{"compound": "CuGaS2", "space_group": "P3m1", "method": "r²SCAN", "density of states within about 0.2 eV of the Fermi energy [states/eV per atom]": 0.063}
{"compound": "Ga3AlN4", "space_group": "Amm2, #38", "method": "GGA-PBE", "reciprocal of the direction-averaged inverse hole effective mass [m_0]": 0.445}